| crystal | space group | case | theory | remark | result |
|---|---|---|---|---|---|
| bare α-Al2O3 (0001) substrate | - | C atom (in C5H7O2; bonded to O and 2 C; one of 2 alike) of reacted acetylacetone (enol) (split into C5H7O2 (on Al) and H (on O)), coverage 0.73 per nm² | HSE06 ΔSCF on r²SCAN+rVV10 geometries | other products may be lower; less sure, as electrons probably drifted into a level that the hole pulls down | C 1s binding energy (referenced to the vacuum level of the adsorbate-free surface, calibrated to one measured line) 292.77 eV |
| CH2CHCHO adsorbed on Rh(111) | - | - | rev-vdW-DF2 | this method missed its lab check on binding energies | harmonic free energy of adsorption at 10 Pa and 200 °C -0.69 eV; harmonic free energy of adsorption at 10 Pa and 300 °C -0.40 eV; harmonic free energy of adsorption at 10 Pa and 400 °C -0.11 eV |
| Ta(NtBu)(NEt2)3 adsorbed on hydroxylated monoclinic HfO2(-111), with 2.3 terminal OH, 2.3 bridging OH and 2.3 H2O per nm² | - | coverage 0.57 per nm², intact | ωB97M-V//r²SCAN+rVV10 | not checked against measurements | binding energy to the surface (negative if bound) -1.38 eV |
| the reaction RhCl3* + Al* → RhCl2* + AlCl* on Al/Rh-terminated RhAl(110) | - | - | harmonic transition-state theory on rev-vdW-DF2 | this method missed its lab check on barriers; no saddle was found on the path | log10 of the reverse rate constant in s⁻¹ at 300 °C, per site at unit coverages -1.9 |
| amorphous InGaZnO4 with a low mass density of 5.53 g cm⁻³ | - | O atom (of a hydroxyl; neighbours Ga at 1.87 Å (which has 4 O), In at 2.24 Å (6 O); H at 1.019 Å; 1.02 Å from the defect) at interstitial H (charge -1; as a hydroxyl; nearest metals Ga at 2.2 Å, Zn at 2.4 Å, In at 2.7 Å, Ga at 2.8 Å and Zn at 2.9 Å) | r²SCAN ΔSCF | a learned potential made the glass; metals trap two of the electrons, and in HSE06 such forms are almost never as stable as charge +1; includes a lasting rearrangement of the glass; without the cell's charged background, about 0.2 eV higher per unit of positive charge | O 1s XPS binding energy shift vs. the mean over O atoms in the defect-free film 1.02 eV |
| adsorbate-free Mo (110) facet | - | C atom (bonded to 3 H and C) of intact adsorbed BuSH, coverage 0.89 per nm² | r²SCAN on r²SCAN+rVV10 geometries | at best metastable, as a reacted form is lower; the hole is probably overscreened in this small cell | Bader charge on C in the core-hole state, including the charge of the hole -1.12 e; increase in the adsorbate's Bader electron population with the core hole (an overestimate of the charge transfer) 0.38 |
| 4H-SiC | No. 186 | P incorporated on the Si sublattice neighboring O incorporated on the C sublattice, 4H polytype, charge +2, spin 1/2, on the hexagonal site of C and the quasi-cubic site of Si, about Cs symmetry, nucleus: P with 3 C at 1.78 to 1.79 Å, part of the defect and with the most spin | PBEsol on HSE06 geometries | - | Voronoi spin population of the atom 0.423 electrons |
| pristine (010) facet of Pnma NiSi (smallest lattice constant b) | - | N atom (bonded to 3 C and Al) of intact adsorbed AlH3(NMe3), coverage 0.89 per nm² | r²SCAN on r²SCAN+rVV10 geometries | the thin slab distorts; the surface is metastable, as it has a lower form; at best metastable, as a reacted form is lower; the hole is probably overscreened in this small cell | Bader charge on N in the core-hole state, including the charge of the hole -1.21 e; increase in the adsorbate's Bader electron population with the core hole (an overestimate of the charge transfer) 0.60 |
| a-SiO2 with a low mass density | - | reaction Si-O + H2O → Si-OH + H-O of one molecule with one Si-O bond, at one 1.63 Å bond picked for a low transition state and for a low product, with the attacked Si bonded to 4 O, and the leaving O to 2 Si at an angle of 160° to the bond | r²SCAN on r²SCAN+rVV10 geometries | the same calculation in r2SCAN+rVV10 missed its lab check on reaction energies; the glass is a bond-switching model | reaction energy ΔE referenced to the isolated molecule and the bare glass, negative if favorable -0.49 eV |
| polar orthorhombic (Pca21) ZrO2 with Ba on 3.12% of the cation sites and compensating vacancies on 1.56% of the O sites | - | (001) film at +1% biaxial strain, one quasi-random Zr31BaO63 cell, single domain, axis 1 the long one and 3 along the polarization as counted from fluorite | r²SCAN+rVV10 | not checked against measurements | piezoelectric modulus e33 -1.89 C/m²; piezoelectric modulus e31 -2.23 C/m²; piezoelectric modulus e32 -2.17 C/m²; piezoelectric modulus e15 -0.40 C/m²; piezoelectric modulus e24 0.57 C/m² |
| a Si dangling bond (backed by two C and one N) near the interface of nitrided SiO2 on 4H-SiC(11-20) | - | 0.6 Å into the 4H-SiC from interface 1, total charge 0, reaction: Si• + H2O → Si-OH + H | r2SCAN meta-GGA | one path at one site in one model; an end point may not be fully relaxed; the path dips below its end; not checked against measurements | total-energy change from initial to final state -0.02 eV |
| hydrogen-passivated silicon (001) 2×1 surface having SB steps without rebonded edge atoms | - | reaction SnCl4(g) + H* → SnCl3* + HCl(g) (exchange with a surface group; the two bonds swap partners) at a surface Si atom at a step's edge, 4.73 nm² cell | transition-state theory on rev-vdW-DF2//r²SCAN+rVV10 | not checked against measurements | log10 of the surface reaction rate constant in s⁻¹, starting from the adsorbed state, at 800 °C 6.4; log10 of the surface reaction rate constant in s⁻¹, starting from the adsorbed state, at 1000 °C 7.5 |